Computed values

| crystal | symmetry | system | method | remark | result | lab value |
|---|---|---|---|---|---|---|
| GeO$_4$Sn | I4$_1$/a, #88 | - | GGA-PBEsol | doubtful | directional harmonic mean hole mass ⟨1/m$_h$*⟩⁻¹ 6.787 mₑ | - |
| Ca$_2$CsNb$_3$O$_{10}$ | P4/mmm, #123 | - | GGA-PBE | doubtful | directional harmonic mean hole mass ⟨1/m$_h$*⟩⁻¹ 2.336 mₑ | - |
| GaIn$_2$P$_3$ | P3m1, #156 | ε$_{biax}$ = +1.5% in the (0001) plane | WC | - | directional harmonic mean hole mass ⟨1/m$_h$*⟩⁻¹ 0.184 mₑ | - |
| NbO$_6$ScSr$_2$ | I4/m, #87 | - | LAK | doubtful | directional harmonic mean hole mass ⟨1/m$_h$*⟩⁻¹ 2.111 mₑ | - |
| AlInO$_6$Sc$_2$ | R3, #146 | - | GGA-PBEsol | doubtful | directional harmonic mean hole mass ⟨1/m$_h$*⟩⁻¹ 1.775 mₑ | - |
| Ge$_2$MgO$_7$Sr$_2$ | P$\bar{4}$2$_1$m, #113 | - | GGA-PBEsol | doubtful | directional harmonic mean hole mass ⟨1/m$_h$*⟩⁻¹ 5.644 mₑ | - |
| BiBr$_6$CuK$_2$ | Fm$\bar{3}$m, #225 | 4 GPa | GLLB-SC | - | directional harmonic mean hole mass ⟨1/m$_h$*⟩⁻¹ 0.379 mₑ | - |
| cubic potassium antimonide | - | 2 GPa | LDA | doubtful | directional harmonic mean hole mass ⟨1/m$_h$*⟩⁻¹ 0.807 mₑ | - |
| AgIn$_2$NaS$_4$ | C2/m, #12 | - | PW91 | - | directional harmonic mean hole mass ⟨1/m$_h$*⟩⁻¹ 0.880 mₑ | - |
| CdTe$_4$Zn$_3$ | Cm, #8 | ε$_{biax}$ = -0.75% in the (001) plane | GLLB-SC | - | directional harmonic mean hole mass ⟨1/m$_h$*⟩⁻¹ 0.216 mₑ | - |
| In2GaAlS6 | P-6m2, no. 187 | - | GGA-PBEsol | - | directional harmonic mean hole mass ⟨1/m$_h$*⟩⁻¹ 0.795 mₑ; Hill shear modulus 30.09 GPa; Young's modulus E in the Hill approximation 80.52 GPa; stiffness matrix element C11 117.0 GPa; stiffness matrix element C12 82.74 GPa | - |
| CaCl$_2$H$_2$Rb$_2$ | P4/mmm, #123 | at the lattice parameters of K$_2$CaH$_2$Cl$_2$ | r2SCAN+D3(BJ) | doubtful | directional harmonic mean hole mass ⟨1/m$_h$*⟩⁻¹ 1.958 mₑ | - |
| zinc silicon nitride (ZnSiN$_2$) | R3m, #160 | - | r²SCAN | - | directional harmonic mean hole mass ⟨1/m$_h$*⟩⁻¹ 0.684 mₑ | - |
| Ba$_3$O$_4$Sr | Pm$\bar{3}$m, #221 | ε_[001] = +4.5%, uniaxial | optB88-vdW | - | directional harmonic mean hole mass ⟨1/m$_h$*⟩⁻¹ 0.917 mₑ; E$_{strained}$ − E$_{unstrained}$ 14.21 meV per atom; uniaxial stress σ (positive in tension) 4.505 GPa | - |
| GaGe$_2$S$_5$Sb | P3m1, #156 | - | GGA-PBEsol | doubtful: the gap is so narrow that the bands may be inverted | directional harmonic mean hole mass ⟨1/m$_h$*⟩⁻¹ 0.641 mₑ | - |
| gallium phosphide (GaP) | - | - | PBE+D3(BJ) | - | directional harmonic mean hole mass ⟨1/m$_h$*⟩⁻¹ 0.214 mₑ | hole mass = 0.6 m_e (weighted average) |
| CaGa2PbO6 | R-3 | at 3 GPa | GGA-PBEsol | doubtful | directional harmonic mean hole mass ⟨1/m$_h$*⟩⁻¹ 2.300 mₑ | - |
| AlB$_2$Ga$_3$N$_6$ | Amm2, #38 | 2 GPa | LDA | doubtful | directional harmonic mean hole mass ⟨1/m$_h$*⟩⁻¹ 0.605 mₑ | - |
| SrPbZr2O6 | I-42m | -1.5% biaxial strain in the (001) plane | GGA-PBEsol | doubtful | directional harmonic mean hole mass ⟨1/m$_h$*⟩⁻¹ 1.304 mₑ | - |
| calcium titanate (CaTiO$_3$) | Imma, #74 | at the lattice parameters of SrTiO$_3$ | r²SCAN | doubtful | directional harmonic mean hole mass ⟨1/m$_h$*⟩⁻¹ 1.910 mₑ | - |
| yttrium oxide (Y$_2$O$_3$) | P$\bar{4}$2$_1$c, #114 | ε$_{biax}$ = +0.8% in the (110) plane | GGA-PBEsol | doubtful | directional harmonic mean hole mass ⟨1/m$_h$*⟩⁻¹ 3.582 mₑ | - |
| trigonal tellurium | P3$_1$21, #152 | ε$_{biax}$ = +2% in the (0001) plane | WC | - | directional harmonic mean hole mass ⟨1/m$_h$*⟩⁻¹ 0.164 mₑ | unstrained Te (P3121): hole mass = 0.19 m_e (density-of-states) |
| As$_4$IKO$_6$ | P6/mmm, #191 | - | SCAN | - | directional harmonic mean hole mass ⟨1/m$_h$*⟩⁻¹ 1.097 mₑ | - |
| Al2PAs | R3m | - | PBE+D4 | - | directional harmonic mean hole mass ⟨1/m$_h$*⟩⁻¹ 0.289 mₑ; relative total energy (Cm phase taken as zero) 1.24 meV per atom | - |